Computed values

With an independent-particle absorption spectrum (r2SCAN, shifted to HSE06's gap), we obtain for BAsO3 [Pna21] (gap: HSE06, wavelength: 355, thickness: 500) a computed energy of the absorption threshold above the fundamental gap of 0.03 eV, a refractive index at a wavelength of 355 nm of 1.71 and a birefringence at 355 nm of 0.145.